Computed values

Formula; Space group; Method; Remark; Result
La2SiO4I2; P-1; r2SCAN+rVV10; -; "m_dh* 3.0 m₀; valence band effective density of states N_v at 300 K 1.3e+20 cm⁻³; ΔE(VB1–VB2) 0.02 eV"
Ni₂Lu₃Ge₃; #63; r2SCAN; -; average volume per atom 18 A^3/atom
NbV2W; P4/mmm; r2SCAN; -; "interband ε_2 at 3 eV 20; interband ε_2 at 5 eV 20"
Ga₈Cu₄Ca; #139; r2SCAN; -; "3d-projected local density of states at the Fermi level per eV per calcium atom 0.22; 3d-projected local density of states at the Fermi level per eV per copper atom 0.091; 4s-projected local density of states at the Fermi level per eV per gallium atom 0.095; 4p-projected local density of states at the Fermi level per eV per gallium atom 0.21"
ZnCuNi₂; #8; r2SCAN; -; "ε′(633 nm) -6.8; imaginary part of the dielectric function at 633 nm 18"
CaSiTeO₆; #163; r2SCAN; -; "average Bader volume of Ca 12.2 Å^3; average Bader volume of Si 2.6 Å^3; average Bader volume of Te 8.5 Å^3; average Bader volume of O 13.9 Å^3"
Rb2MgSnSe4; I-42m; HSE06; -; "calculated minimum vertical gap between the valence and conduction bands 2.95 eV; calculated energy gap including spin-orbit interaction 2.81 eV; calculated smallest direct gap including spin–orbit coupling (SOC) 2.81 eV"
Nd₅Ce₃N₈; #166; HSE06; 4f moments left out; largest magnitude of the magnetisation integrated over one Ce-centred atomic sphere 0.85 Bohr magnetons